TaVCrC2(11-20) (space group No. 160), t_film = 8.9 Å by GGA-PBEsol (remark: doubtful) => largest spin moment on one atom 1.049 μB
BaCe2ZnS5 (space group No. 140) by r2SCAN meta-GGA => largest spin moment on one atom 0.970 μB
rubidium nickel tribromide(10-10) (space group No. 194), t_film = 12.5 Å by r2SCAN+rVV10 (remark: not the ground state) => largest spin moment on one atom 1.543 μB
NaTbS2 (space group R-3m), (11-20) surface, 4.0 Å film by HSE06 hybrid DFT => largest spin moment on one atom 5.915 μB
Sc15SnO24 (space group C2) by r2SCAN meta-GGA => largest spin moment on one atom 0.220 μB
Cu10In5B5AsS19 (space group No. 1) by DFT-LDA (remark: doubtful: the moment doesn't fit the electron count, so bands are partly filled on this k-mesh) => largest spin moment on one atom 0.142 μB
europium(II) iodide(001) (space group No. 62), t_film = 8.2 Å by HSE06 hybrid DFT => largest spin moment on one atom 6.975 μB
Cd2CuP2O8 (space group No. 2) by TM => largest spin moment on one atom 0.655 μB
In5GaAlP7 (space group No. 160), neutral vacant P site (site 7 of 7), supercell of 42 atoms by AK13 => largest spin moment on one atom 0.172 μB
CaFeSbO5 (space group No. 15) by LMBJ => largest spin moment on one atom 4.089 μB
BaCrS2 (space group No. 129) by DFT-LDA => largest spin moment on one atom 3.260 μB
HfSnO4 (space group No. 113), substitutional Ga impurity at the Sn site, 1 out of 4 by MS-PBEl => largest spin moment on one atom 0.118 μB